Simulation summary

r2SCAN-L run on monoclinic Rb₂InGaAs₂O in Cm, at 2 GPa (remark: doubtful) finished: hole conductivity effective mass (directional harmonic mean) = 0.430 m₀
r2SCAN+D3(BJ) run on triclinic C₆H₈B₂O₄ in P1̄, +1.2% biaxial strain in the (010) plane (remark: doubtful) finished: hole conductivity effective mass (directional harmonic mean) = 1.529 m₀
GLLB-SC run on tetragonal CSe₂ in P4₂/mnm (remark: doubtful) finished: hole conductivity effective mass (directional harmonic mean) = 1.175 m₀
PBEsol run on monoclinic K₂CeAg₂S₄ in C2/m, -4.5% uniaxial strain along [001] finished: hole conductivity effective mass (directional harmonic mean) = 1.000 m₀, elastic strain energy = 8.045 meV per atom, longitudinal stress in uniaxial tension (+) or compression (−) = -2.301 GPa